monoclinic HfO2 (P21/c), Ba on Hf's site next to S on O's site, in its lowest form at each charge by HSE (remark: not checked against measurements) => algebraically smallest eigenvalue of Pij, the elastic dipole tensor, in the 0 charge state (positive if the crystal expands) 15.6 eV, second-largest principal component of the elastic dipole tensor for charge state 0 (positive if the defect expands the lattice) 31.5 eV, highest principal component of the elastic dipole tensor, P_max (charge state 0, positive for expansion of the host) 41.3 eV